DFT results

compound & symmetry & theory & remark & enthalpy of mixing ΔH$_{mix}$ with respect to pure Fm$\bar{3}$m platinum and Fm$\bar{3}$m gold [meV/atom] \\
\hline
cubic Pt$_{3}$Au & No. 221 & GGA-PBEsol & doubtful & 67.34 \\